Computed values

SiH2Cl2* dissociation into SiH2Cl* and Cl* on Si-terminated NbSi2(10-12) with 16.9 preadsorbed Nb atoms per nm², A = 1.53 nm² by harmonic transition-state theory on rev-vdW-DF2 (remark: this method missed its lab check on clean surfaces' barriers; the surface itself rearranges; an adsorbed state may be short-lived; it may split as it lands; the layer has a lower arrangement that the search missed; the layer is metastable; further bonds break past the saddle) => base-10 logarithm of the forward reaction rate constant in s⁻¹ at 200 °C 12.6, base-10 logarithm of the forward reaction rate constant in s⁻¹ at 300 °C 12.6, base-10 logarithm of the forward reaction rate constant in s⁻¹ at 400 °C 12.6
SiF2CH3* dissociation to SiFCH3* and F* on Mo/Si-terminated t-MoSi2(110) by harmonic transition-state theory on r2SCAN+rVV10//rev-vdW-DF2 (remark: the same calculation in rev-vdW-DF2 missed its lab check on barriers) => base-10 logarithm of the forward reaction rate constant in s⁻¹ at 200 °C 5.7, base-10 logarithm of the forward reaction rate constant in s⁻¹ at 300 °C 7.0, base-10 logarithm of the forward reaction rate constant in s⁻¹ at 400 °C 7.9, log10 of the backward rate constant in site⁻¹ s⁻¹ at 300 °C and unit coverages 11.8
H-transfer step from adsorbed CHCCCHCCHO to the Ir(100) surface, CHCCCHCCHO* → CHCCCHCCO* + H* by harmonic transition-state theory on RPBE//rev-vdW-DF2 => base-10 logarithm of the forward reaction rate constant in s⁻¹ at 200 °C 11.0, base-10 logarithm of the forward reaction rate constant in s⁻¹ at 300 °C 11.5, base-10 logarithm of the forward reaction rate constant in s⁻¹ at 400 °C 11.8, log10 of the backward rate constant in site⁻¹ s⁻¹ at 300 °C and unit coverages 6.5
the reaction Hf(CH3O)(MeCp)2(CH3)(NH)* → Hf(CH3O)(MeCp)2(CH3)* + NH* on Hf/N-terminated HfN(100) by harmonic transition-state theory on RPBE//rev-vdW-DF2 => base-10 logarithm of the forward reaction rate constant in s⁻¹ at 200 °C -11.7, base-10 logarithm of the forward reaction rate constant in s⁻¹ at 300 °C -7.5, base-10 logarithm of the forward reaction rate constant in s⁻¹ at 400 °C -4.5, log10 of the backward rate constant in site⁻¹ s⁻¹ at 300 °C and unit coverages -2.8
the reaction NH2NH* → NH2N* + H* on Rh(100) by harmonic transition-state theory on r2SCAN+rVV10//rev-vdW-DF2 (remark: the same calculation in rev-vdW-DF2 missed its lab check on barriers) => base-10 logarithm of the forward reaction rate constant in s⁻¹ at 200 °C 4.0, base-10 logarithm of the forward reaction rate constant in s⁻¹ at 300 °C 5.8, base-10 logarithm of the forward reaction rate constant in s⁻¹ at 400 °C 7.1, log10 of the backward rate constant in site⁻¹ s⁻¹ at 300 °C and unit coverages 2.4
reaction SiH3N(CH3)2* → N(CH3)2* + SiH3* on Ni-terminated δ-Ni2Si(100) (axes b < a < c) precovered with 2.9 PF3 per nm², A = 1.05 nm² by harmonic transition-state theory on RPBE//rev-vdW-DF2 (remark: the layer rearranges into a higher form than its reference, and a lower one may exist; an adsorbed state may be short-lived; it may split as it lands; may be too fast, as any rise to the separated fragments isn't counted) => base-10 logarithm of the forward reaction rate constant in s⁻¹ at 200 °C 2.5, base-10 logarithm of the forward reaction rate constant in s⁻¹ at 300 °C 4.3, base-10 logarithm of the forward reaction rate constant in s⁻¹ at 400 °C 5.6
reaction Ru(CH2CHCHCH2)(PhEt)* + O* → Ru(CH2CHCHCH)(PhEt)* + OH* on Ru(0001) precovered with 5.0 O per nm², 1.59 nm² cell, PhEt: ethylbenzene by harmonic transition-state theory on rev-vdW-DF2 (remark: this method missed its lab check on clean surfaces' barriers; a pose with a barely broken bond is lower; an adsorbed state may be short-lived; may be too fast, as any rise to the separated fragments isn't counted) => 200 °C forward rate constant per site at unit coverages, log10(k/s⁻¹) -1.4, 300 °C forward rate constant per site at unit coverages, log10(k/s⁻¹) 1.2, 400 °C forward rate constant per site at unit coverages, log10(k/s⁻¹) 3.1
the reaction Ti(N(CH3)2)4* → Ti(N(CH3)2)3* + N(CH3)2* on Si-terminated C54-TiSi2(111) precovered with 7.7 CH3 per nm², 1.82 nm² cell by harmonic transition-state theory on rev-vdW-DF2 (remark: this method missed its lab check on clean surfaces' barriers; the surface itself rearranges; the barrier may be too high, as the path starts above the reactants' lowest state; the layer rearranges into a higher form than its reference, and a lower one may exist; may be too fast, as any rise to the separated fragments isn't counted) => base-10 logarithm of the forward reaction rate constant in s⁻¹ at 200 °C -15.1, base-10 logarithm of the forward reaction rate constant in s⁻¹ at 300 °C -10.7, base-10 logarithm of the forward reaction rate constant in s⁻¹ at 400 °C -7.6